Calculated properties

Q: What does DFT (r2SCAN) give for Si: silicon with 1 B, 1 P and 1 H added, and 1 Si removed, in charge state +1, structure 575b39?
A: The energy from the start is -1.61 eV.